Computed values

Within PBEsol, TaNb3W2Zn2 (I4mm) is found to have a bulk modulus of 201 GPa. LiAcPH (P4/nmm) was studied in SevenNet-0 (machine-learned potential), where its bulk modulus equals 60 GPa. SrCdSn2O6 (R3) was studied in MACE-MPA-0 (machine-learned potential), where its bulk modulus equals 134 GPa. SnSi3CGe3 (P3m1) was studied in SevenNet-0 (machine-learned potential), where its bulk modulus equals 78 GPa. Within PBEsol, Sn2BO3Br (P321) is found to have a bulk modulus of 37 GPa. Within PET-OMat-S (machine-learned potential), ZrTi3Zn2N2 (Pm) is found to have a bulk modulus of 123 GPa. Within PBEsol, Ta3NbRh4 (I4/mmm) is found to have a bulk modulus of 257 GPa. WPt2Cu (P4/mmm) was studied in LDA, where its bulk modulus equals 281 GPa.